ordered Hf₀.₅Zr₀.₅O₂ [Pc], Ga_Hf–Ta_Hf, polar orthorhombic phase, Hf and Zr in alternate (001) planes, charge 0, atom: Ga with 6 O at 1.94 to 2.26 Å, part of the defect / HSE06 ΔSCF on r2SCAN geometries (remark: such values missed their lab check, which had only other elements) / Ga 2p XPS chemical shift vs. Ga on the Hf site (q = -1): 0.07 eV
N diffusion along the coincidence interface of Cu(111) with N-terminated wurtzite AlN(000-1), matched at 13:9 surface cells, rotated by 13.9°, AlN strained by -2.2% and -2.2% / DFT-PBEsol (remark: the same calculation in r2SCAN missed its lab check; an idealized interface; the cell's two interfaces act on each other across the thin layer) / energy of N in the substitutional position above its ground-state configuration there: 0.48 eV / energy difference between interstitial N and the most stable state of N there: 0.00 eV
gaseous SbCl2(NHtBu), name: (tert-butylamido)dichloroantimony / binary-encounter-Bethe (BEB) theory on G0W0 levels//ωB97X-D3(BJ) (remark: not checked against measurements) / electron kinetic energy at the ionisation cross-section peak (E_peak): 69 eV
OsAl [Pm-3m], K migration by the vacancy mechanism, on Os's site, paired with a vacancy of Os / RPBE on r2SCAN geometries (remark: not checked against measurements; an upper bound; activation energies built on it missed their lab check) / barrier to long-range 3D migration: 3.00 eV / highest saddle-point energy for solute jumps, relative to the most stable solute–vacancy pair: 0.29 eV
structurally rearranged, initially clean (001) face of monoclinic ZrO₂ with 5.6 oxygen atoms per square nanometer each replaced by 2 Br, reaction O(surface) + Br2(g) → 2 Br(surface) + 1/2 O2(g), 1.07 nm² cell / HSE06//r2SCAN+rVV10 (remark: not checked against measurements; a rebuilt layer, which a real surface needn't reach) / average ΔE of reaction over the coverage range from zero to the present coverage: 0.56 eV
Mn migration in bulk Cu / RPBE+D4 (remark: the same calculation in r2SCAN missed its lab check) / diffusion activation energy Q, including any defect formation: 2.47 eV
clean Ir(111) surface, band of the symmetric Ir-N stretch of NH2 bonded to two Ir (2 modes per cell) at the reacting site after the step N2H4 → NH2* + NH2* (N2H4 dissociates at its N-N bond), 1.0 nm² cell / r2SCAN+rVV10 (remark: the product may have lower forms) / ⟨d⟩ of the stretching bonds: 2.079 Å / interatomic force constant along the bond axis, from the Cartesian Hessian: 8.8 eV/Å²
N₂O* → N₂* + O* step on an Rh(111) slab with 2.5 Me-amd per nm² already adsorbed, 1.57 nm² cell, Me-amd: N,N'-dimethylacetamidinate / r2SCAN+rVV10//rev-vdW-DF2 (remark: not checked against measurements; the slab's lower magnetic state isn't used) / reaction energy at infinite separation of the adsorbed species: -2.50 eV
gaseous AlMe(AsH3), name: (arsine)(methyl)aluminium / binary-encounter-Bethe (BEB) theory on G0W0 levels//ωB97X-D3(BJ) (remark: not checked against measurements) / electron kinetic energy at the ionisation cross-section peak (E_peak): 55 eV
wurtzite AlN [P63mc], Ca on Al's site, charge +1, spin 1, about Cs symmetry, nucleus: N with 4 Al at 1.86 to 1.91 Å, 2.8 Å from the atom with the most spin, mean of 2 alike / hybrid DFT (HSE06) / a_iso(¹⁴N): 2.14 MHz / nitrogen-14 anisotropic hyperfine parameter (A∥ − a)/2: 1.72 MHz / quadrupolar coupling constant CQ for nitrogen-14: -0.11 MHz / EFG asymmetry (Vxx − Vyy)/Vzz: 0.81 / spin density integrated over the atom's Voronoi cell: 0.059 electrons / spin-up minus spin-down s occupation in the atom's PAW sphere: 0.002 electrons
amorphous In-Ga-Zn-O (In:Ga:Zn = 2:1:2), O atom (bonded to 2 In and 1 Ga; 3.25 Å from the defect) at interstitial H (charge -1; as a hydroxyl; nearest metals In at 2.6 Å, In at 2.7 Å, Ga at 2.7 Å, In at 2.8 Å and In at 3.0 Å) / LAK on r2SCAN geometries (remark: such values missed their lab check; a learned potential made the glass; it may ionize in a larger cell; metals trap two of the electrons, and in HSE06 such forms are almost never as stable as charge +1; includes a lasting rearrangement of the glass) / ¹⁷O NMR quadrupolar coupling parameter C_Q: -4.10 MHz
gas-phase dissociation CoCp(CO)(CNMe) → CoCp(CNMe) + CO, CNMe: methyl isocyanide / r2SCAN-D4//ωB97X-D3(BJ) (remark: not checked against measurements) / dissociation energy at 0 K: 1.95 eV
F-decorated V_O near the interface between the (001) face of monoclinic HfO₂ and amorphous SiO₂, 5.9 Å into the monoclinic HfO2 from interface 1 / HISS (remark: one site in one model; not checked against measurements) / passivation reaction energy (negative if exothermic) exchanging atoms with F2 molecules (Fermi level at mid-gap of monoclinic HfO2): -5.69 eV / passivation reaction energy (negative if exothermic) from HF, releasing 1/2 H2 (Fermi level at mid-gap of monoclinic HfO2): -2.65 eV
hydroxyl-terminated hexagonal La₂O₃(0001) with a surface OH density of 10.0 nm⁻², surface O atom (bonded to 2 La, and to Ti of the adsorbate; 0.1 Å below the adsorbate-free surface's top heavy atom) beside the adsorbed product of the step O-H* + Ti(NMe2)4 → O-Ti(NMe2)3* + HNMe2, coverage 0.83 per nm² / HSE06 ΔSCF on r2SCAN+rVV10 geometries (remark: its lab check passed, but had no case like this; one of several forms of this termination; the surface is metastable, as it has a lower form; the substrate's O line converged slowly; the product may have lower forms; a little less sure, as it converged slowly) / O 1s core-level shift with respect to the substrate line: 0.83 eV
chlorine-terminated silicon (111) with one chlorine atom on each outermost silicon atom, surface Si atom (bonded to Cl and 2 Si, and to O of the adsorbate; 1.8 Å below the adsorbate-free surface's top heavy atom) beside reacted H2O2 (split into H2O (with no bond to the surface) and O (on Si)), coverage 0.87 per nm² / r2SCAN+rVV10 (remark: other products may be lower) / length of the Si–Cl bond: 2.05 Å / shortest Si-Si bond distance: 2.32 Å / upper end of the Si–Si bond-length range: 2.33 Å / Si–O bond length to the adsorbate: 1.61 Å
gallium zinc oxide (amorphous, 1 Ga per 5 Zn), Zn atom (bonded to 4 O; 3.49 Å from the defect) at an O vacancy holding two H (charge +2; as one H on metal and a hydroxyl; the missing O was bonded to 4 Zn; nearest metals Zn at 1.9 Å, Zn at 2.0 Å, Zn at 2.4 Å, Zn at 2.7 Å and Zn at 3.5 Å) / LAK on r2SCAN geometries (remark: such values missed their lab check; a learned potential made the glass; the sign means little, as η is near 1) / ⁶⁷Zn quadrupolar coupling constant C_Q: 13.2 MHz
rearranged form of amorphous Al2O3 with F, then modified (O replaced by 2 F: 5.4 per nm²), recoil ejection of AlF from the surface, kick along the outward normal to the group AlF as a whole with ligands that it shared with its neighbours, which has 1 Al-O, 3 Al-F and 1 F-Al bonds to the surface and whose Al lies 2.14 Å below the highest atom, 1.11 nm² cell at 0 K, one trajectory after a recoil of 13.33 eV / r2SCAN molecular dynamics (remark: a learned potential made the glass) / potential energy gained by the system at time 91.34 fs: 7.76 eV / potential energy gained by the system at time 117.52 fs: 7.13 eV / potential energy gained by the system at time 278.93 fs: 8.67 eV
gaseous MnCpF, name: (cyclopentadienyl)fluoromanganese / G0W0@ωB97X-D3(BJ)//ωB97X-D3(BJ) (remark: not checked against measurements) / binding energy of occupied level 7, counted from the highest, with levels of like energy grouped: 13.4 eV / binding energy of occupied level 8, counted from the highest, with levels of like energy grouped: 13.6 eV / binding energy of occupied level 9, counted from the highest, with levels of like energy grouped: 13.7 eV / binding energy of occupied level 10, counted from the highest, with levels of like energy grouped: 14.0 eV / binding energy of occupied level 11, counted from the highest, with levels of like energy grouped: 14.2 eV / binding energy of occupied level 12, counted from the highest, with levels of like energy grouped: 14.4 eV
beta-Si3N4 [P63/m], Rh on Si's site, charge +1, no free-carrier scattering, 1e20 defects/cm³, averaged over directions / r2SCAN + T-matrix and Boltzmann transport (remark: this method missed its lab check on dopants that give free carriers; the defect's scattering is probably a little low; may not be converged in the phonon mesh; this method makes the pure crystal's conductivity far too high; a defect's relative effect may be much too large) / relative lowering of the 300 K lattice thermal conductivity: 69 %
beta-Ga₂O₃ [C2/m], Na_Ga center, on the Ga site with 6 O neighbours at a mean 2.00 Å, net spin 2 μB at charge +2 and 1 μB at charge +1 / HISS (remark: the host also self-traps holes; such barriers missed their lab check, and real ones can be far lower) / ΔEb for hole capture, q = +1 (classical, from potential energy curves along the configuration coordinate): 0.01 eV / Marcus-theory energy barrier to hole capture, initial charge +1: 0.01 eV
Si-Si back-bond oxidation of corner Si(OH)-Si on an H-saturated Si10 cluster mimicking a (111) silicon face, by H₂O₂ and NH₃ in water, 3 further explicit waters, etchant at 1 mol/L, its parts already together, multistep oxidation / r2SCAN-D4/SMD//B3LYP-D4 (remark: this method missed its lab check; no saddle was found, so a constrained structure stands in for it; in ωB97M-V/SMD it lies below a neighboring minimum, so is no barrier from that side) / Gibbs free energy of TS2 (Si–Si bond cleavage) relative to the separated reactants at 25 °C: 59.8 kJ/mol
hydroxylated α-cristobalite SiO₂(101) with 4.9 single silanols per nm², etch step (*CH2)SiF2(CH3) + HF(g) + H2O(g) → *CH3 + H2O(g) + SiF3(CH3)(g) (HF breaking the last Si-C back bond, with H2O as the proton's relay), 1.63 nm² cell / rev-vdW-DF2//r2SCAN+rVV10 (remark: not checked against measurements) / joint adsorption energy of both molecules prior to reaction, with negative values for bound states: -1.23 eV / energy of reaction between the separated reactants and the separated products: -1.15 eV / ΔE_rxn (separated reactants → adsorbed products, before desorption): -2.06 eV / energy to desorb both gaseous products: 0.90 eV
monoclinic HfO₂, Wᵢ center, in its lowest form at each charge / DD-r2SCAN (remark: not checked against measurements) / charge-state transition level (+/2+) referenced to the VBM: 4.31 eV / shift per unit pressure of the (+2/+1) defect level measured from the valence band edge, ET − EV: 29 meV/GPa / pressure coefficient of the energy separation from the (+2/+1) level up to the CBM: -21 meV/GPa
indium zinc oxide (amorphous, 1 In per 3 Zn), Zn atom (bonded to 4 O; 3.80 Å from the defect) at interstitial H (charge +1; as a hydroxyl; nearest metals Zn at 2.3 Å, Zn at 2.4 Å, Zn at 2.5 Å, Zn at 2.8 Å and In at 3.3 Å) / DFT (r2SCAN) (remark: such values missed their lab check; a learned potential made the glass; includes a lasting rearrangement of the glass; the sign means little, as η is near 1) / ⁶⁷Zn quadrupolar coupling constant C_Q: 24.2 MHz / electric-field-gradient (EFG) asymmetry η: 0.90
dissociation of adsorbed Si₂H₆ into adsorbed SiH₃SiH₂ and H on CH₂CHCH₂-precovered Co/Si-terminated CoSi(100) (3.4 CH₂CHCH₂/nm²), 1.17 nm² cell / rev-vdW-DF2 (remark: not checked against measurements; the layer rearranges into a higher form than its reference, and a lower one may exist; an adsorbed state may be short-lived; it may split as it lands) / reaction energy at infinite separation of the adsorbed species: 0.06 eV
monolayer GaSe-type AlTe on a polar α-In₂Se₃-type In₂S₃ monolayer, 1×1 on 1×1 cells, the polar layer strained to fit, the polar layer's dipole towards GaSe-type AlTe, which lies on its fourfold side / rev-vdW-DF2 (remark: not checked against measurements) / electrostatic potential step ΔV (upper minus lower vacuum): 1.571 V
substitutional F at the Se site in a freestanding 2H-WSe₂ monolayer under a tensile biaxial strain of 2% / hybrid DFT (HSE06) (remark: the carrier is lower when delocalised; such values missed their lab check) / charge-state transition level (-/0) referenced to the VBM: 2.02 eV / charge-state transition level (-/0) under the CBM: -0.23 eV / vacuum-aligned ε(0/-1): -3.54 eV
wet-etch step in which aqueous HF₂⁻ breaks the Si-Ge bond of the SiGe cluster model Si(GeH₃)(OH)₂-GeH₃, 1 further explicit water, etchant at 1 mol/L, associative path / r2SCAN-D4/SMD//B3LYP-D4 (remark: this method missed its lab check; with so few waters the separated reactants lie too high, so the etchant seems too reactive) / G(product complex) − G(separated reactants) at 25 °C: -87.9 kJ/mol
amorphous In-Ga-Zn-O (In:Ga:Zn = 3:1:2), O atom (bonded to 1 In, 1 Ga and 1 Zn; to 2 In, 1 Ga and 1 Zn without the defect; 3.01 Å from the defect) at an O vacancy (charge +2; the missing O was bonded to 3 In; nearest metals In at 2.5 Å, In at 2.6 Å, In at 3.0 Å, Zn at 3.2 Å and Zn at 3.4 Å) / DFT (r2SCAN) (remark: not checked against measurements; a learned potential made the glass; without the cell's charged background, about 0.2 eV higher per unit of positive charge; with the core hole its sign may differ) / initial-state chemical shift of the O 1s binding energy from its mean in the defect-free film: -0.48 eV / initial-state chemical shift of the O 1s XPS binding energy from the same atom's defect-free value: -0.29 eV
bare GaN(10-10), C atom (in C2H5; bonded to 2 H and C, and to Ga of the surface; one of 2 alike) of reacted AlEt3 (split into C2H5Al (on Ga and N) and 2 × C2H5 (on Ga)), coverage 1.01 per nm² / PBEsol ΔSCF on r2SCAN+rVV10 geometries (remark: its lab check passed, but had no case like this; other products may be lower) / C 1s BE (vs. E_vac of the adsorbate-free surface, one-point calibration to experiment): 288.74 eV
gas-phase reaction Rh(Me-amd)(CO)₂ + HBr → RhH(Me-amd)Br(CO)₂, Me-amd: N,N'-dimethylacetamidinate / PW6B95-D3(BJ)//ωB97X-D3(BJ) (remark: the same calculation in ωB97M-V missed its lab check on activation energies) / enthalpy of activation at 298 K (singlet pathway, from separated reactants): 37.5 kJ/mol
indium gallium oxide (amorphous, 1 In per 2 Ga), O atom (bonded to 2 In and 1 Ga; 2.13 Å from the defect) at an O vacancy with two H 3.5 and 4.1 Å away (charge 0; as two H on metals; the missing O was bonded to 1 In and 2 Ga; the metals nearest to the vacant site are Ga at 2.0 Å, In at 2.0 Å, Ga at 2.3 Å, In at 3.0 Å and In at 3.5 Å) / DFT (r2SCAN) (remark: not checked against measurements; a learned potential made the glass; with the core hole its sign may differ) / initial-state chemical shift of the O 1s binding energy from its mean in the defect-free film: -0.14 eV / initial-state chemical shift of the O 1s XPS binding energy from the same atom's defect-free value: 0.00 eV